First-principles data

Crystal & Symmetry & Case & Functional & Remark & Voronoi atomic spin population ρ [electrons] \\
\hline
4H-SiC & P6$_{3}$mc & $\mathrm{P_{Si}}$-$\mathrm{C_{Si}}$ complex, 4H polytype, charge 0, spin 1/2, on the quasi-cubic site of Si and the quasi-cubic site of Si, about C1 symmetry, nucleus: Si with 4 C at 1.88 to 1.90 Å, 2.68 Å from the atom with the most spin & PBEsol on HSE06 geometries & this charge is never the stable one & 0.033 \\